| compound | space group | system | theory | remark | top zone-centre optical mode [cm^-1] |
|---|---|---|---|---|---|
| Si2H2Cl4 | P21/c | at 6 GPa | DFT-LDA | without LO-TO splitting | 2249 |
| AmP | Fm-3m | - | GGA-PBEsol | without LO-TO splitting | 219 |
| Pd3Co3Ni | I4mm | - | EAM (force field) | without LO-TO splitting | 273 |
| Fe3Ni4 | R3 | - | MACE-MPA-0 (machine-learned potential) | without LO-TO splitting | 232 |
| CsErSe2 | R-3m | - | MACE-MPA-0 (machine-learned potential) | without LO-TO splitting | 167 |
| CuNb | Pm-3m | - | r2SCAN meta-GGA | without LO-TO splitting | 159 |
| KIrS2 | R-3m | - | MACE-MPA-0 (machine-learned potential) | without LO-TO splitting | 325 |
| TiMo3W2PtCu | Pm | - | PET-OMat-S (machine-learned potential) | without LO-TO splitting | 348 |
| RuFeZn4 | Pmmm | - | SevenNet-0 (machine-learned potential) | without LO-TO splitting | 192 |
| WCoFe6 | Fmmm | - | EAM (force field) | doubtful: it relaxed to a cell whose proportions differ from the given one's by over 8%; without LO-TO splitting | 288 |
| C14H8ClNO2 | P212121 | at 3 GPa | r2SCAN+D3(BJ) | without LO-TO splitting | 3257 |
| AuCoCl3 | Cmc2_1 | - | PET-OMat-S+D3(BJ) (machine-learned potential) | without LO-TO splitting | 332 |
| ordered Sr0.25Ca0.75TiO3 | Amm2 | - | MACE-MPA-0+D3(BJ) (machine-learned potential) | without LO-TO splitting | 824 |
| BiNiO3 | Imma | - | SevenNet-l3i5 (machine-learned potential) | doubtful: it relaxed to a cell whose proportions differ from the given one's by over 8%; without LO-TO splitting | 432 |
| Cd3SeTe2 | I4/mmm | - | PET-OMAD-S (machine-learned potential) | without LO-TO splitting | 139 |
| C18H10Cl2O2S2 | P-1 | -2.4% uniaxial strain along [100] | PET-MAD-S 1.6+D3(BJ) (machine-learned potential) | without LO-TO splitting | 3201 |
| Sc3Ag3CrSe8 | R-3m | - | PET-OMat-S (machine-learned potential) | without LO-TO splitting | 259 |
| NbFeAs | P-62m | - | DFT-LDA | not the ground state; without LO-TO splitting | 308 |
| MgHg2F6 | P-31m | - | GGA-PBEsol | without LO-TO splitting | 438 |
| Ba6SnO8 | Fm-3m | - | rigid-ion Morse (force field) | without LO-TO splitting | 582 |
| LuAu2 | P6/mmm | +3.6% uniaxial deformation along [0001] | HSE06 hybrid DFT | without LO-TO splitting | 154 |
| MgCd5S2Te4 | P3m1 | - | GGA-PBEsol | without LO-TO splitting | 360 |
| ScNbNi4Al2 | P-6m2 | - | SevenNet-l3i5 (machine-learned potential) | without LO-TO splitting | 340 |
| Lu2SiSe | R-3m | - | HSE06 hybrid DFT | without LO-TO splitting | 315 |